Relaxed structures from a DFT study of these cases:
- an N vacancy with added 2 H near the interface of Al2SiO5 on GaN(0001)
- an N vacancy near the interface of Al2SiO5 on GaN(0001)

They can include metastable forms and reference structures, such as a clean host or a free molecule. Learned potentials proposed many of the starting structures, and made any amorphous part.

A periodic cell (Al30Ga75H6N74O76Si15, charge -2, net moment 1 μB), relaxed in r2SCAN:
276
Lattice="11.4785 0 0 -0.4415 11.47 0 0.5053 -0.5656 23.5528" pbc="T T T"
N 3.593 0.931 0.014
N 0.472 1.669 0.048
N 7.241 8.613 0.034
N 1.004 10.145 0.026
N 2.701 3.974 0.074
N 8.079 5.561 0.064
N 10.288 7.856 0.056
N 9.385 10.878 0.064
Ga 8.461 0.733 0.5
Ga 5.391 1.502 0.493
Ga 7.576 3.74 0.546
Ga 3.643 7.543 0.547
Ga 10.689 3.012 0.64
Ga 4.513 4.528 0.579
Ga 1.423 5.309 0.627
Ga 9.879 6.014 0.611
Ga 6.7 6.835 0.625
Ga 5.853 9.843 0.57
Ga 2.826 10.564 0.594
Ga 2.249 2.199 0.682
Ga 0.592 8.342 0.655
Ga 8.938 9.091 0.723
Ga -0.328 11.384 0.712
N 8.47 0.697 2.476
N 5.399 1.458 2.465
N 7.598 3.753 2.506
N 4.517 4.514 2.539
N 3.621 7.576 2.531
N 5.847 9.893 2.53
N 2.761 10.628 2.546
N 2.292 2.204 2.599
N 10.686 2.993 2.576
N 1.427 5.314 2.567
N 9.827 6.053 2.561
N 6.725 6.824 2.575
N 0.565 8.348 2.583
N 8.948 9.111 2.635
N -0.345 11.382 2.623
Ga 6.713 0.202 3.18
Ga 3.648 0.936 3.194
Ga 0.521 1.709 3.234
Ga 8.908 2.477 3.174
Ga 5.834 3.236 3.166
Ga 2.754 4.015 3.18
Ga 11.143 4.778 3.208
Ga 8.047 5.537 3.183
Ga 4.95 6.302 3.179
Ga 1.887 7.078 3.234
Ga 10.279 7.83 3.236
Ga 7.156 8.607 3.216
Ga 4.081 9.357 3.195
Ga 1.011 10.13 3.245
Ga 9.35 10.91 3.233
N 6.709 0.199 5.141
N 3.625 0.949 5.138
N 8.917 2.473 5.125
N 5.831 3.237 5.12
N 2.747 4.021 5.12
N 11.143 4.772 5.147
N 8.05 5.538 5.137
N 4.951 6.308 5.131
N 0.518 1.701 5.164
N 1.872 7.085 5.172
N 10.276 7.846 5.18
N 7.157 8.61 5.164
N 4.07 9.374 5.156
N 0.999 10.14 5.189
N 9.362 10.903 5.176
Ga 11.577 -0.079 5.838
Ga 8.473 0.701 5.807
Ga 5.367 1.468 5.812
Ga 2.294 2.236 5.762
Ga 10.682 2.988 5.779
Ga 7.594 3.747 5.768
Ga 4.513 4.521 5.767
Ga 1.432 5.291 5.782
Ga 9.822 6.05 5.777
Ga 6.713 6.815 5.775
Ga 3.645 7.587 5.804
Ga 0.565 8.364 5.841
Ga 8.927 9.112 5.806
Ga 5.828 9.885 5.811
Ga 2.761 10.656 5.86
N 2.236 2.273 7.668
N 10.675 2.994 7.722
N 7.6 3.748 7.715
N 4.509 4.519 7.712
N 1.425 5.31 7.72
N 9.837 6.055 7.716
N 6.713 6.814 7.724
N 3.649 7.58 7.746
N 11.573 -0.095 7.803
N 8.478 0.693 7.759
N 5.33 1.476 7.758
N 0.581 8.382 7.795
N 8.933 9.104 7.758
N 5.826 9.886 7.768
N 2.76 10.665 7.823
Ga 2.738 4.023 8.348
Ga 11.155 4.767 8.348
Ga 8.06 5.544 8.306
Ga 6.675 0.229 8.372
Ga 0.514 1.717 8.37
Ga 8.929 2.483 8.374
Ga 5.823 3.245 8.374
Ga 4.949 6.283 8.39
Ga 1.895 7.069 8.397
Ga 10.286 7.839 8.363
Ga 7.157 8.598 8.377
Ga 9.352 10.88 8.433
Ga 4.063 9.35 8.452
Ga 1.025 10.16 8.512
Ga 3.518 1.034 8.572
N 8.113 5.565 10.234
N 6.703 0.24 10.305
N 0.505 1.68 10.326
N 8.97 2.487 10.335
N 5.9 3.277 10.311
N 2.744 4.016 10.299
N 11.18 4.748 10.303
N 4.977 6.209 10.339
N 1.911 7.033 10.334
N 10.33 7.815 10.3
N 7.167 8.572 10.324
N 4.124 9.191 10.397
N 9.337 10.849 10.416
N 1.047 10.143 10.552
Ga 2.435 2.088 10.679
Ga 7.652 3.813 10.854
Ga 1.456 5.261 10.948
Ga 9.866 6.043 10.851
Ga 6.733 6.768 10.876
Ga 5.856 9.879 10.92
Ga 11.54 -0.068 11.041
Ga 8.476 0.714 10.973
Ga 10.736 2.988 10.962
Ga 4.504 4.447 10.996
Ga 0.6 8.297 10.954
Ga 8.938 9.014 11.011
Ga 5.533 1.525 11.136
Ga 3.68 7.427 11.109
H 4.09 0.222 11.416
H 4.056 2.117 11.442
Ga 2.89 10.33 11.351
H 9.066 8.643 12.492
O 2.215 2.03 12.614
O 6.003 10.393 12.63
O 7.713 3.859 12.709
O 9.848 5.725 12.714
O 6.861 6.396 12.667
O 0.943 8.12 12.781
O 11.153 0.32 12.912
O 8.488 1.085 12.857
O 11.09 3.137 12.886
O 4.179 4.103 12.868
O 1.205 5.411 12.861
O 3.609 6.913 12.875
O 5.731 1.857 12.986
O 3.311 9.744 13.084
Al 0.67 1.765 13.444
Al 3.935 2.156 13.405
Al 7.342 2.312 13.493
Al 11.158 4.809 13.484
Al 8.244 5.468 13.494
Al 2.166 6.622 13.773
Al 9.597 0.128 13.892
O 8.162 10.068 14.013
Si 6.468 10.064 14.1
Si 0.558 8.785 14.205
O 3.604 0.68 14.302
Al 6.321 6.993 14.262
Si 4.262 4.683 14.399
Si 2.909 10.592 14.37
O 10.502 8.8 14.537
O 1.294 10.196 14.493
O 8.105 7.01 14.631
O 5.956 8.619 14.592
O 5.546 5.525 14.82
O 8.798 4.502 14.867
Al 8.824 8.599 14.854
O 4.048 3.145 15.049
O 0.879 1.754 15.126
O 2.955 5.452 15.091
O 1.206 7.521 15.1
O 6.531 -0.329 15.209
O 7.414 2.328 15.18
O 11.23 5.235 15.275
O 9.877 0.64 15.501
O 3.563 10.246 15.893
Si 9.797 4.747 16.03
Al 0.122 6.752 16.43
O 8.598 9.191 16.43
Al 1.056 0.808 16.495
Si 6.75 2.409 16.589
Al 5.616 -0.377 16.655
Al 3.656 2.426 16.698
O 5.348 1.528 16.782
O 10.123 3.343 16.838
Al 2.794 5.052 16.94
O 0.771 10.588 16.922
Al 9.507 1.328 16.995
O 1.794 3.517 16.994
O 9.721 6.102 16.962
O 2.722 0.983 17.17
O 6.665 3.873 17.209
O 1.483 6.183 17.421
O 11.18 8.143 17.413
Al 2.66 10.652 17.401
O 7.803 1.561 17.575
Al 0.252 3.226 17.698
O 4.06 3.905 17.679
O 3.905 6.621 17.669
O 6.723 6.777 17.716
Si 8.148 9.683 17.843
O 6.537 10.123 17.783
O 11.336 1.378 17.869
Si 0.405 9.416 17.996
O 9.391 -0.311 18.231
Al 8.444 6.729 18.217
O 2.043 9.061 18.209
O 4.214 10.851 18.237
Al 2.432 7.328 18.442
Si 5.331 6.904 18.505
Al 5.596 4.09 18.564
O 8.452 8.428 18.836
O 11.319 4.11 19.137
Al 10.77 0.142 19.246
O 4.969 8.31 19.25
Al 5.44 10.071 19.224
O 11.247 10.174 19.235
O 8.826 5.306 19.268
Al 7.552 1.73 19.408
O 9.179 2.546 19.449
O 5.388 5.586 19.527
O 6.204 2.819 19.618
Si 9.771 4.091 19.654
O 7.097 0.085 19.976
O 2.073 6.961 20.041
O 10.694 0.903 20.891
O 5.356 10.017 21.076
O 1.757 -0.366 21.284
O 7.674 1.997 21.333
O 1.424 2.57 21.292
O 10.137 3.821 21.282
O 2.333 4.73 21.296
O 9.397 7.302 21.291
O 6.361 7.497 21.328
O 2.936 9.049 21.344
O 8.045 9.849 21.328
O 4.613 2.619 21.394
O 0.244 8.649 21.443
Al 9.448 2.147 21.533
Si 6.243 2.942 21.514
O 6.701 4.485 21.479
Al 5.673 5.879 21.504
O 0.286 6.029 21.458
Si 2.426 6.359 21.489
O 4.059 6.683 21.482
Al 4.611 8.439 21.54
Si 6.762 10.798 21.48
Al 0.47 4.239 21.575
Al 7.937 8.135 21.691
Al 0.84 0.994 21.752
Al 3.055 3.21 21.787
Si 1.529 9.598 21.809
Si 10.88 7.32 21.856
H 4.05 0.364 22.546
H 8.546 5.011 22.597
H 9.891 10.237 22.598
N 7.183 -0.334 23.24
N 9.473 1.94 23.419
N 6.316 2.702 23.401
N 2.32 6.534 23.354
N 11.699 4.178 23.503
N 5.479 5.727 23.515
N 4.636 8.742 23.487

A periodic cell (Al30Ga75H6N74O76Si15, charge +2, net moment 1 μB), relaxed in r2SCAN:
276
Lattice="11.4785 0 0 -0.4415 11.47 0 0.5053 -0.5656 23.5528" pbc="T T T"
N 3.588 0.924 0.02
N 10.278 7.843 0.044
N 7.236 8.608 0.037
N 0.993 10.135 0.023
N 0.472 1.662 0.052
N 2.7 3.961 0.07
N 8.073 5.551 0.06
N 9.379 10.871 0.07
Ga 8.457 0.714 0.512
Ga 5.383 1.495 0.488
Ga 3.636 7.529 0.54
Ga 7.569 3.741 0.556
Ga 4.511 4.516 0.564
Ga 1.414 5.293 0.61
Ga 9.874 6.005 0.596
Ga 6.698 6.827 0.619
Ga 0.58 8.33 0.638
Ga 5.847 9.829 0.566
Ga 2.811 10.557 0.587
Ga 2.246 2.193 0.68
Ga 10.695 3.003 0.653
Ga 8.938 9.078 0.713
Ga -0.333 11.375 0.705
N 8.465 0.691 2.485
N 5.394 1.453 2.469
N 7.59 3.748 2.514
N 4.511 4.504 2.534
N 3.614 7.564 2.529
N 5.843 9.886 2.526
N 2.754 10.623 2.549
N 2.288 2.2 2.606
N 10.683 2.986 2.59
N 1.421 5.303 2.561
N 9.821 6.043 2.555
N 6.72 6.815 2.574
N 0.559 8.338 2.573
N 8.944 9.103 2.63
N -0.35 11.38 2.623
Ga 6.708 0.192 3.163
Ga 3.641 0.932 3.178
Ga 0.518 1.703 3.228
Ga 8.902 2.475 3.167
Ga 5.827 3.236 3.155
Ga 2.748 4.012 3.168
Ga 11.139 4.776 3.2
Ga 8.043 5.533 3.174
Ga 4.944 6.292 3.162
Ga 1.878 7.069 3.219
Ga 10.272 7.82 3.217
Ga 7.154 8.598 3.195
Ga 4.076 9.345 3.167
Ga 1 10.118 3.221
Ga 9.347 10.9 3.214
N 6.709 0.194 5.131
N 3.621 0.949 5.148
N 8.907 2.477 5.127
N 5.823 3.241 5.119
N 2.739 4.017 5.13
N 11.138 4.774 5.147
N 8.041 5.533 5.136
N 4.941 6.299 5.124
N 7.15 8.605 5.149
N 4.067 9.364 5.139
N 0.515 1.705 5.173
N 1.863 7.079 5.169
N 10.267 7.841 5.168
N 0.987 10.133 5.176
N 9.358 10.901 5.161
Ga 2.284 2.241 5.737
Ga 11.567 -0.082 5.806
Ga 8.476 0.7 5.779
Ga 5.386 1.469 5.757
Ga 10.671 2.996 5.762
Ga 7.583 3.75 5.762
Ga 4.505 4.521 5.762
Ga 1.422 5.29 5.775
Ga 9.812 6.049 5.759
Ga 6.702 6.811 5.751
Ga 3.638 7.577 5.78
Ga 0.552 8.355 5.817
Ga 8.92 9.109 5.773
Ga 5.826 9.876 5.78
Ga 2.752 10.633 5.791
N 8.484 0.699 7.735
N 5.356 1.472 7.736
N 2.239 2.268 7.71
N 10.668 3.005 7.719
N 7.571 3.745 7.73
N 4.496 4.517 7.726
N 1.421 5.303 7.73
N 9.823 6.055 7.707
N 6.695 6.811 7.704
N 3.641 7.583 7.732
N 8.925 9.109 7.729
N 5.823 9.883 7.744
N 11.565 -0.087 7.778
N 0.569 8.386 7.784
N 2.753 10.658 7.795
Ga 6.706 0.21 8.338
Ga 3.569 1.01 8.274
Ga 0.476 1.713 8.345
Ga 8.916 2.487 8.348
Ga 11.14 4.782 8.341
Ga 8.043 5.554 8.286
Ga 10.264 7.842 8.337
Ga 7.157 8.587 8.338
Ga 5.798 3.247 8.381
Ga 2.736 4.042 8.363
Ga 4.941 6.294 8.385
Ga 1.888 7.078 8.374
Ga 4.069 9.344 8.409
Ga 9.346 10.876 8.397
Ga 1 10.167 8.46
N 8.07 5.565 10.218
N 6.746 0.218 10.268
N 0.461 1.694 10.314
N 8.937 2.5 10.318
N 2.734 4.006 10.345
N 11.163 4.774 10.308
N 4.948 6.237 10.343
N 1.903 7.062 10.315
N 10.294 7.83 10.277
N 7.166 8.564 10.284
N 5.788 3.198 10.35
N 4.103 9.265 10.366
N 9.341 10.859 10.381
N 1.048 10.211 10.497
Ga 2.254 2.208 10.755
Ga 7.591 3.815 10.801
Ga 9.826 6.06 10.849
Ga 5.877 9.866 10.848
Ga 8.494 0.715 10.942
Ga 10.683 3.028 10.945
Ga 6.713 6.784 10.883
Ga 0.563 8.326 10.897
Ga 11.509 -0.066 11.047
Ga 1.432 5.315 10.954
Ga 8.92 9.031 10.995
Ga 5.549 1.427 11.135
Ga 4.502 4.49 11.06
Ga 3.654 7.469 11.119
H 4.079 0.537 11.213
Ga 2.837 10.333 11.298
H 9.025 8.765 12.5
O 2.061 1.717 12.581
O 7.727 3.956 12.647
O 5.996 10.356 12.566
O 9.835 5.761 12.723
O 6.859 6.494 12.686
O 0.836 8.272 12.688
O 8.525 1.125 12.839
O 11.07 0.279 12.926
O 5.864 1.804 12.915
O 11.092 3.159 12.872
O 4.207 4.285 12.85
O 1.225 5.448 12.86
O 3.568 7.117 12.91
O 3.336 9.957 13.007
H 2.808 1.452 13.207
Al 7.484 2.428 13.408
Al 0.502 1.722 13.499
Al 11.167 4.853 13.46
Al 8.227 5.542 13.517
Al 9.537 0.129 13.931
Al 2.261 6.53 13.855
Si 6.388 10.075 14.055
O 8.061 10.12 14.091
Si 0.524 8.791 14.158
O 3.635 0.727 14.309
Al 6.29 7.035 14.305
Si 4.356 4.597 14.405
Si 2.878 10.607 14.39
O 10.479 8.858 14.544
O 1.298 10.194 14.478
Al 5.205 1.514 14.562
O 8.085 7.055 14.668
O 5.904 8.678 14.673
O 5.59 5.529 14.838
O 8.712 4.455 14.872
Al 8.812 8.637 14.895
O 6.219 -0.198 15.019
O 6.914 2.353 15.043
O 1.179 7.496 15.018
O 0.861 1.689 15.142
O 4.259 3.1 15.149
O 3.025 5.375 15.106
O 11.186 5.235 15.239
O 9.696 0.823 15.483
O 3.53 10.24 15.898
Si 9.759 4.751 16.006
Al 0.106 6.75 16.406
O 8.659 9.311 16.439
Al 1.041 0.784 16.542
Si 6.669 2.443 16.626
O 5.283 1.461 16.665
Al 5.166 10.989 16.694
Al 3.482 2.521 16.778
O 10.139 3.356 16.803
O 1.835 3.516 16.944
O 9.693 6.109 16.927
O 0.761 10.566 16.913
Al 2.851 5.114 16.965
Al 9.514 1.418 17.071
O 2.698 0.982 17.203
O 6.616 3.896 17.217
O 1.484 6.19 17.386
O 11.169 8.13 17.395
Al 2.632 10.644 17.439
O 7.737 1.555 17.482
Al 0.273 3.245 17.665
O 3.896 6.631 17.678
O 6.72 6.778 17.692
O 6.515 10.159 17.714
O 4.036 3.919 17.769
O 11.341 1.389 17.86
Si 8.149 9.731 17.851
Si 0.374 9.404 17.998
Al 8.434 6.728 18.223
O 2.015 9.062 18.234
O 4.2 10.839 18.244
O 9.343 -0.243 18.268
Si 5.341 6.922 18.5
Al 2.407 7.331 18.458
Al 5.59 4.109 18.621
O 8.41 8.453 18.815
O 11.331 4.108 19.103
O 8.827 5.279 19.234
O 4.993 8.335 19.221
Al 5.439 10.086 19.246
O 11.191 10.173 19.215
Al 10.746 0.157 19.277
O 9.192 2.516 19.251
Al 7.57 1.711 19.393
O 5.4 5.618 19.537
O 6.212 2.791 19.595
Si 9.77 4.049 19.597
O 7.08 0.067 19.962
O 2.057 6.94 20.049
O 10.678 0.907 20.916
O 5.343 10.022 21.095
O 10.121 3.751 21.222
O 1.733 -0.385 21.269
O 7.718 2.006 21.289
O 1.427 2.557 21.282
O 2.328 4.721 21.3
O 9.377 7.301 21.273
O 6.347 7.511 21.338
O 2.93 9.038 21.345
O 8.045 9.855 21.33
O 4.623 2.62 21.384
O 0.239 5.994 21.441
O 0.239 8.625 21.432
Si 6.253 2.936 21.509
O 6.697 4.479 21.46
Al 5.677 5.884 21.508
Si 2.435 6.346 21.492
O 4.059 6.683 21.485
Si 6.756 10.789 21.489
Al 9.462 2.119 21.616
Al 0.46 4.22 21.555
Al 4.604 8.44 21.563
Al 7.929 8.138 21.693
Al 0.847 0.986 21.755
Al 3.058 3.2 21.778
Si 10.863 7.3 21.836
Si 1.516 9.58 21.8
H 4.043 0.355 22.552
H 8.533 4.998 22.592
H 9.881 10.23 22.603
N 7.182 -0.338 23.249
N 6.326 2.687 23.39
N 2.313 6.52 23.353
N 9.465 1.928 23.469
N 11.685 4.16 23.493
N 5.478 5.717 23.515
N 4.625 8.736 23.503

A periodic cell (Al30Ga75H6N74O76Si15, charge +3), relaxed in r2SCAN:
276
Lattice="11.4785 0 0 -0.4415 11.47 0 0.5053 -0.5656 23.5528" pbc="T T T"
N 3.577 0.918 0.036
N 0.984 10.134 0.035
N 0.456 1.659 0.062
N 2.678 3.959 0.081
N 8.051 5.549 0.088
N 10.265 7.844 0.061
N 7.223 8.594 0.064
N 9.367 10.863 0.085
Ga 8.45 0.718 0.503
Ga 5.374 1.484 0.493
Ga 7.556 3.729 0.546
Ga 3.617 7.524 0.529
Ga 10.672 3.007 0.633
Ga 4.487 4.513 0.57
Ga 1.396 5.294 0.609
Ga 9.86 5.999 0.595
Ga 6.674 6.817 0.631
Ga 0.571 8.326 0.643
Ga 5.836 9.826 0.564
Ga 2.801 10.551 0.588
Ga 2.231 2.189 0.681
Ga 8.924 9.074 0.728
Ga -0.346 11.373 0.707
N 8.453 0.681 2.49
N 5.38 1.438 2.492
N 7.58 3.735 2.52
N 3.596 7.553 2.536
N 5.828 9.873 2.537
N 2.275 2.187 2.621
N 10.668 2.976 2.589
N 4.491 4.496 2.551
N 1.405 5.293 2.575
N 9.806 6.034 2.566
N 6.7 6.804 2.594
N 0.542 8.327 2.587
N 8.926 9.093 2.65
N 2.739 10.613 2.567
N -0.367 11.371 2.633
Ga 5.816 3.23 3.139
Ga 6.701 0.174 3.157
Ga 3.627 0.92 3.179
Ga 0.501 1.695 3.22
Ga 8.89 2.462 3.161
Ga 2.73 4.002 3.163
Ga 11.122 4.763 3.193
Ga 8.028 5.521 3.166
Ga 4.924 6.284 3.162
Ga 1.863 7.057 3.218
Ga 10.254 7.808 3.217
Ga 7.135 8.586 3.199
Ga 4.064 9.327 3.156
Ga 0.978 10.107 3.213
Ga 9.33 10.891 3.215
N 6.703 0.164 5.142
N 8.896 2.454 5.135
N 5.815 3.235 5.117
N 2.721 3.998 5.141
N 8.024 5.521 5.139
N 4.922 6.287 5.138
N 4.053 9.335 5.142
N 3.611 0.929 5.194
N 0.504 1.689 5.184
N 11.12 4.753 5.154
N 1.847 7.062 5.184
N 10.241 7.824 5.18
N 7.126 8.591 5.169
N 0.957 10.114 5.181
N 9.339 10.885 5.175
Ga 5.407 1.462 5.715
Ga 2.26 2.234 5.731
Ga 7.581 3.738 5.745
Ga 4.488 4.509 5.745
Ga 6.687 6.793 5.749
Ga 11.543 -0.095 5.803
Ga 8.463 0.682 5.784
Ga 10.656 2.975 5.761
Ga 1.403 5.271 5.768
Ga 9.793 6.028 5.751
Ga 3.621 7.558 5.788
Ga 0.525 8.333 5.806
Ga 8.895 9.093 5.774
Ga 5.799 9.853 5.789
Ga 2.727 10.58 5.75
N 5.385 1.469 7.725
N 10.669 2.966 7.729
N 7.577 3.726 7.718
N 4.478 4.505 7.719
N 1.409 5.264 7.734
N 9.804 6.024 7.708
N 6.678 6.791 7.719
N 8.886 9.088 7.748
N 11.532 -0.097 7.787
N 8.457 0.675 7.761
N 2.262 2.225 7.772
N 3.618 7.565 7.763
N 0.537 8.361 7.783
N 5.767 9.856 7.782
N 2.721 10.607 7.786
Ga 3.61 0.941 7.994
Ga 6.687 0.172 8.338
Ga 5.806 3.268 8.341
Ga 11.123 4.749 8.329
Ga 8.026 5.529 8.288
Ga 10.228 7.812 8.312
Ga 7.116 8.566 8.348
Ga 0.482 1.688 8.366
Ga 8.911 2.468 8.351
Ga 2.735 4.023 8.372
Ga 4.928 6.272 8.378
Ga 1.854 7.047 8.352
Ga 0.955 10.15 8.436
Ga 9.317 10.853 8.406
Ga 4.012 9.319 8.461
N 8.039 5.536 10.225
N 6.632 0.194 10.3
N 0.504 1.675 10.346
N 8.931 2.472 10.329
N 5.797 3.261 10.306
N 11.143 4.734 10.292
N 1.851 7.044 10.303
N 10.224 7.784 10.266
N 7.079 8.563 10.316
N 2.734 4.019 10.37
N 4.938 6.213 10.354
N 0.922 10.178 10.437
N 9.267 10.837 10.411
H 3.724 1.258 10.53
N 3.977 9.259 10.48
Ga 7.595 3.789 10.846
Ga 9.793 6.005 10.829
Ga 0.466 8.277 10.826
Ga 8.417 0.708 10.942
Ga 5.431 1.514 10.948
Ga 2.19 2.307 10.929
Ga 1.382 5.306 10.947
Ga 6.702 6.757 10.913
Ga 5.786 9.848 10.863
Ga 11.444 -0.07 11.045
Ga 10.676 2.999 10.979
Ga 8.86 8.998 11.001
Ga 4.499 4.49 11.075
Ga 3.622 7.392 11.086
Ga 2.498 9.94 11.522
H 8.919 8.515 12.448
O 1.167 8.645 12.55
O 2.269 1.998 12.739
O 7.563 3.82 12.695
O 9.796 5.659 12.672
O 6.842 6.397 12.701
O 5.787 10.293 12.707
O 8.299 1.051 12.809
O 5.444 1.77 12.801
O 1.165 5.511 12.845
O 11.083 0.376 12.895
O 11.154 3.157 12.87
O 3.55 7.077 12.888
H 4.749 10.408 12.88
O 4.169 4.138 12.956
O 3.403 10.457 13.048
Al 7.12 2.262 13.421
Al 0.614 1.757 13.55
Al 11.132 4.835 13.497
Al 8.214 5.411 13.503
Al 3.878 2.232 13.64
Al 9.497 0.199 13.863
Al 2.26 6.5 13.867
O 8.12 10.081 13.883
Si 0.625 8.873 14.086
O 10.54 8.89 14.233
Si 6.494 10.046 14.197
Al 6.415 7.02 14.336
Si 4.36 4.714 14.509
O 1.374 10.231 14.525
O 8.19 7.037 14.607
Si 2.886 10.824 14.573
O 3.492 0.918 14.722
O 5.956 8.622 14.657
Al 8.919 8.633 14.77
O 8.833 4.468 14.857
O 5.629 5.57 14.875
O 1.17 7.522 14.883
O 7.133 2.414 15.08
O 3.011 5.448 15.142
O 6.485 -0.282 15.184
O 0.856 1.737 15.205
O 4.179 3.21 15.169
O 11.231 5.271 15.253
O 9.718 0.809 15.417
Si 9.808 4.771 16.045
O 3.601 10.302 15.964
O 8.624 9.358 16.275
Al 0.122 6.789 16.377
Si 6.768 2.461 16.598
Al 5.692 -0.361 16.741
Al 1.175 1 16.683
Al 3.813 2.392 16.807
O 5.418 1.516 16.874
O 10.13 3.413 16.905
O 9.738 6.146 16.947
O 0.861 10.738 16.948
Al 9.556 1.345 17.012
O 1.701 3.582 17.079
Al 2.772 5.046 17.056
O 11.204 8.306 17.125
O 6.655 3.916 17.223
O 2.803 1.077 17.397
O 1.481 6.276 17.375
O 7.852 1.623 17.534
Al 2.706 10.716 17.532
O 3.899 6.605 17.698
O 6.719 6.8 17.686
Si 8.196 9.726 17.745
O 6.572 10.142 17.735
Al 11.677 3.309 17.847
O 4.051 3.9 17.75
O 11.329 1.44 17.932
Si 0.417 9.486 17.902
O 9.421 -0.269 18.166
Al 8.433 6.735 18.203
O 2.035 9.094 18.194
O 4.278 10.862 18.299
Si 5.341 6.91 18.507
Al 2.446 7.375 18.455
Al 5.613 4.101 18.612
O 8.523 8.459 18.693
O 4.993 8.323 19.236
O 11.212 10.145 19.173
Al 10.759 0.125 19.276
O 11.289 4.157 19.309
O 8.784 5.324 19.26
Al 5.511 10.061 19.251
Al 7.548 1.715 19.409
O 9.15 2.566 19.493
O 5.418 5.607 19.54
O 6.195 2.793 19.623
Si 9.696 4.121 19.738
O 7.152 0.039 19.956
O 2.058 6.962 20.033
O 10.659 0.89 20.911
O 5.37 10.018 21.098
O 1.717 -0.375 21.277
O 1.391 2.562 21.293
O 2.318 4.719 21.286
O 9.376 7.285 21.29
O 7.632 1.94 21.356
O 4.592 2.593 21.41
O 10.04 3.842 21.359
O 6.344 7.495 21.351
O 0.218 8.651 21.449
O 2.925 9.057 21.352
O 8.055 9.826 21.355
Si 6.217 2.914 21.525
Al 0.433 4.233 21.52
O 6.672 4.459 21.493
Al 5.656 5.871 21.506
O 0.293 6.036 21.474
Si 2.398 6.347 21.482
O 4.037 6.682 21.491
Si 6.779 10.787 21.496
Al 9.409 2.137 21.554
Al 4.597 8.441 21.553
Al 7.923 8.114 21.727
Al 0.815 0.988 21.759
Al 3.03 3.196 21.78
Si 1.508 9.593 21.805
Si 10.862 7.318 21.854
H 4.034 0.354 22.567
H 8.518 4.994 22.62
H 9.87 10.216 22.619
N 7.178 -0.354 23.267
N 9.448 1.923 23.443
N 6.297 2.683 23.427
N 2.303 6.518 23.365
N 11.676 4.167 23.496
N 5.458 5.711 23.53
N 4.615 8.733 23.509
